A nearest-neighbor V$_{Ge}$–V$_{O}$ pair in rutile GeO$_2$ (P4$_2$/mnm) (charge-state-specific ground-state geometry) was studied in DFT-HSE06 (remark: not checked against measurements), where its lowest principal value of the defect elastic dipole, q = -2, Fermi energy at the valence-band maximum (expansion positive) equals 2.5 eV, its middle eigenvalue of the elastic dipole tensor, charge state -2, E$_F$ at the valence band maximum (positive for lattice expansion) equals 7.8 eV and its largest principal elastic dipole component, q = -2, Fermi level referenced to and set at the VBM (positive sign for lattice dilation) equals 17.5 eV.
Within ωB97M-V//ωB97X-D3(BJ), the gas-phase dissociative ionization e⁻ + Ru(CO)3(NCMe) → Ru(CO)3 + MeCN⁺ + 2 e⁻ (NCMe: acetonitrile) (remark: not checked against measurements) is found to have a thermodynamic energy threshold E$_{thr}$ at 0 K of 13.21 eV.
Within DFT-r2SCAN, vacancy-assisted Ag migration in NiSi (Pnma) (Ni-site species + V_Ni pair, cell setting with b < a < c) is found to have a Q$_B$(Ag, TS) from Bader charge analysis of -0.45 e, a μ(Ag) at the transition state of 0.0 Bohr magnetons, a saddle-point relaxation volume of 8.8 Å^3, a closest Ag-Si contact in the saddle-point configuration of 2.42 Å and a closest Ag-Ni contact in the saddle-point configuration of 2.64 Å.
the HF-aided reaction of liquid water with SiH(SiH$_3$)$_2$-Br (a cluster model of silicon after a halogen etch) that breaks the Si-Br bond (extra explicit waters: 3, etchant: 1 M, mechanism: associative) was studied in ωB97M-V/SMD//B3LYP-D4 (remark: this method missed its lab check), where its electronic energy change on forming the reactant complex from the isolated reactants equals -29.7 kJ mol⁻¹, its ΔE$_{el}$(separated reactants → intermediate adduct) equals -42.5 kJ mol⁻¹, its TS2 electronic energy referenced to the free reactants (Si-Br bond-breaking step involving 2 H transfers) equals -34.6 kJ mol⁻¹ and its electronic energy of the product complex relative to the isolated reactants equals -57.3 kJ mol⁻¹.
the reaction Al(CH3)2* + RhCl(CO)2* → Al(CH3)2Cl* + Rh(CO)2* on Al/Rh-terminated RhAl(110) was studied in optB88-vdW//rev-vdW-DF2 (remark: the same calculation in rev-vdW-DF2 missed its lab check), where its barrier height from the separately adsorbed reactants equals 0.10 eV.
Within RPBE//r2SCAN+rVV10, the etch step *WOF + *F → WOF2(g) (the W is an adatom, and takes F from the terrace) on W(110) with a terrace F coverage of 8.0 nm⁻² (cell area 1.13 nm²) (remark: not checked against measurements; a structure isn't fully relaxed; its electronic state is in doubt; other bonds change too; the open-shell product is less sure; the product is barely a minimum) is found to have an energy change on desorption of the gaseous product of 1.80 eV.
Within PBEsol on rescaled r2SCAN geometries, one additional C atom incorporated in an amorphous WSi$_2$ matrix (in one cell, at the most stable site, with nearby atoms Si 1.89, Si 1.91, Si 1.91, W 2.14, W 2.15 Å away, without zero-point energy) (remark: not checked against measurements; a cell of the glass isn't fully settled; a learned potential made the glass) is found to have a solution energy at the most stable site (per atom, from diamond) of 0.08 eV.
the reaction cyclo[CH(O)CHCHCHCHCHCHCH]* + O* → cyclo[C(O)CHCHCHCHCHCHCH]* + OH* on Cu(111) was studied in optB88-vdW//rev-vdW-DF2 (remark: not checked against measurements), where its surface reaction energy ΔE, each adsorbate in its own cell equals -1.05 eV.
Within r2SCAN+rVV10, the reaction O-Hf(MeCp)2(OMe)* + H2O + H2O → O-Hf(MeCp)2(OH)* + MeOH + H2O (co-reactant's ligand exchange; following O-H* + Hf(MeCp)2Me(OMe) → O-Hf(MeCp)2(OMe)* + CH4; the grafted Hf is bonded to one O of the surface) on α-cristobalite SiO$_2$(101) surface with a single-silanol density of 4.9 nm⁻² (surface supercell of 1.63 nm²) is found to have a d(Hf-O) of the new bond, product of 1.96 Å.
The etch step (*N)3Si(NH2) + HF(g) + NH3(g) → (*N)2SiF(NH2) + *NH + NH3(g) (HF breaking the Si-N back bond, with NH3 as the proton's relay) on non-crystalline Si$_3$N$_4$ with surface concentrations [NH$_2$] = 4.3 nm⁻² and [NH] = 4.3 nm⁻² (at the Si atom initially coordinated to four N atoms at 1.72, 1.75, 1.77 and 1.77 Å, breaking the 1.77 Å bond, 1.16 nm² supercell) was studied in HSE06-D3(BJ)//r2SCAN+rVV10 (remark: not checked against measurements; its edge-sharing tetrahedra may be unusually reactive; one patch of a glass that a learned potential made; one site of one small amorphous model; the surface is metastable, as it has a lower form), where its relative energy of the separated products (separated reactants = 0) equals -1.05 eV, its adsorbed product complex energy with respect to the isolated reactants equals -1.45 eV and its E$_{des}$ of the gaseous product equals 0.40 eV.
Within harmonic transition-state theory on r2SCAN+rVV10//rev-vdW-DF2, the decomposition of adsorbed SiH$_2$F to adsorbed SiHF and adsorbed H on the silicon-terminated (10-11) face of hexagonal MoSi$_2$ (remark: the same calculation in rev-vdW-DF2 missed its lab check on barriers; the surface itself rearranges; a pose with a barely broken bond is lower) is found to have a log10(k$_f$/s⁻¹) at 200 °C of 12.8, a log10(k$_f$/s⁻¹) at 300 °C of 12.8 and a log10(k$_f$/s⁻¹) at 400 °C of 12.9.
Within DFT-r2SCAN, a self-supporting film (orientation (0001), thickness 1.07 nm) of Ru (P6$_3$/mmc) (5 atomic planes, ordered array of 7.9 H adatoms per nm² on the upper surface, at 300 K, current flow in the [1-100] direction) (remark: not checked against measurements) is found to have a ballistic conductance per width G/W at -0.2 eV relative to the Fermi level of 20.2 G₀/nm, a ballistic conductance per width G/W at -0.1 eV relative to the Fermi level of 21.7 G₀/nm, a ballistic conductance per width G/W at +0.1 eV relative to the Fermi level of 21.9 G₀/nm and a ballistic conductance per width G/W at +0.2 eV relative to the Fermi level of 21.8 G₀/nm.
the gas-phase reaction AlH(CH3)I → AlHI + CH3 was studied in a collision-limit estimate on r2SCAN-D4//PBE0-D3(BJ) with Lindemann falloff (remark: not checked against measurements), where its log10 of an upper bound on the rate constant in s⁻¹ at 300 °C, in 100 Pa of N$_2$ equals -11.8.
Within RPBE-D3//r2SCAN+rVV10, Me3Al adsorbed on Si(100)-(2×1) terminated by one Br on each dimer atom (intact molecule, surface coverage 0.85 nm^-2) (remark: not checked against measurements; at best metastable, as a reacted form is lower in r2SCAN+rVV10) is found to have an adsorption energy relative to half a TMA dimer in the gas phase of 0.03 eV.
the gas-phase ion-pair dissociation e⁻ + InCl(AsH$_3$) → In(AsH$_3$)⁺ + Cl⁻ + e⁻ was studied in r2SCAN-D4//ωB97X-D3(BJ) (remark: not checked against measurements), where its thermodynamic energy threshold E$_{thr}$ at 0 K equals 6.28 eV.
Within r2SCAN+rVV10, SiCl$_4$ on C-type (bixbyite) Y$_2$O$_3$(111) after fluorination to 9.3 F per square nanometre (intact molecule, surface coverage 0.52 nm^-2) (remark: partly dissociated, with a bond stretched by over 18%; one of several forms of this termination) is found to have a Bader charge on the adsorbate (net, positive for electron loss) of 0.01 e and a VL shift upon adsorption of 0.67 eV.
Within r2SCAN with semicore states, an O atom (bonded to 3 Ga at 1.83 to 2.11 Å) in amorphous-phase Ga$_2$O$_3$ (undefected host, quenched structure no. 2) (remark: such values missed their lab check; a learned potential made the glass) is found to have a ¹⁷O QCC (C_Q) of -4.00 MHz.
Within r2SCAN + dilute-defect thermodynamics, the point defect V$_{Al}$ in CuAl (C2/m) (Wyckoff multiplicity 4, site symmetry m, lowest such form found, β = 125°) (remark: this method missed its lab check on diffusion in compounds) is found to have an effective defect formation energy E$_f$,eff from the local Arrhenius slope of concentration at 300 °C, stoichiometric compound of 1.41 eV, an effective defect formation energy E$_f$,eff from the local Arrhenius slope of concentration at 300 °C, off-stoichiometric with 0.2 at.% excess Al of 1.67 eV and an effective defect formation energy E$_f$,eff from the local Arrhenius slope of concentration at 300 °C, off-stoichiometric with 0.2 at.% excess Cu of 1.19 eV.
gaseous Si(NH2)2 (name: diamidosilicon) was studied in ωB97M-V without VV10//ωB97X-D3(BJ) (remark: not checked against measurements), where its average static electronic dipole polarizability equals 7.67 Å^3.
Within DFT-HSE06, a peroxide defect (q = +2) formed by hole self-trapping in amorphous In-Ga oxide with In:Ga = 1:2 (located within a few Å of an O atom contributing to the VBM, whose bonds were originally 1.95 Å to Ga and 2.14 and 2.23 Å to In) (remark: a learned potential made the glass; not checked against measurements, and a related check on crystals missed; one site in one model) is found to have an E$_{CBM}$ - E(+2/0) of 1.49 eV and an E(+2/0) - E$_{VBM}$ of 1.40 eV.
hydrolytic cleavage of the silicon–germanium bond of the SiGe model compound Si(GeH$_3$)(OH)$_2$-GeH$_3$ facilitated by aqueous H$_3$PO$_4$ (extra explicit waters: 3, etchant: 1 M, mechanism: associative) was studied in r2SCAN-D4/SMD//B3LYP-D4 (remark: this method missed its lab check; ωB97M-V's barriers for Ge and SiGe are far above those from measured etch rates), where its Gibbs energy of activation at 25 °C taken as the largest increase from the reactants or any preceding minimum equals 74.9 kJ mol⁻¹ and its base-10 logarithm of the per-bond Eyring rate in s⁻¹ at 25 °C and an etchant concentration of 1 mol L⁻¹ equals -0.3.
interstitial O in amorphous In-Ga-Zn oxide (In:Ga:Zn = 5:1:3) (at a site where it rests at charge 0 as a peroxide ion, with O bonded to Ga at 1.87 Å, In at 2.20 Å, and O bonded to Zn at 1.98 Å, Zn at 2.07 Å) was studied in DFT-HSE06 (remark: a learned potential made the glass; not checked against measurements, and a related check on crystals missed; one site in one model), where its E(0/−2) - E$_{VBM}$ equals 1.62 eV.
A Si atom (in CH3Cl2Si; bonded to C and 2 Cl, and to O of the surface) of reacted SiMeCl3 (split into CH3Cl2Si (on Al and O) and Cl (on Al)) on pristine (0001) facet of α-phase Al$_2$O$_3$ (θ = 0.73 nm⁻²) was studied in PBEsol ΔSCF on r2SCAN+rVV10 geometries (remark: its lab check passed, but had no case like this; other products may be lower), where its Si 2p3/2 core-level binding energy (CLBE, from the surface's pre-adsorption vacuum level, aligned to one measured peak) equals 107.90 eV.
Within ωB97X-D3(BJ), the transition state of the gas-phase oxidative addition MoI4 + SiH4 → MoH(SiH3)I4 (singlet path) is found to have a breaking Si–H bond length of 3.55 Å, a Si–H Mayer BO (bond being broken) of 0.00, an interatomic distance R(Mo-Si) of the incipient bond of 2.58 Å, a MBO(Mo···Si) for the bond being formed of 0.85, an interatomic distance R(Mo-H) of the incipient bond of 1.63 Å and a MBO(Mo···H) for the bond being formed of 0.81.